First-principles data

Ag2SiS3 (Cmc21) | PBEsol | E_form -0.39 eV/atom
Cd7SeTe6 (R3m, #160) | PBEsol | E_form -0.40 eV/atom
Hg4MgS4Se (R3m, #160) | PBEsol | E_form -0.41 eV/atom
ScAcTeO6 (P312, #149) | r2SCAN+D3(BJ) | E_form -2.77 eV/atom